First-principles data

[r²SCAN] Co1 Mn1 Ta1 (space group Imma, No. 74): N(EF) = 0.68 per eV per atom
[r²SCAN] Cu1 Pt2 (space group Cmcm, No. 63): N(EF) = 0.66 per eV per atom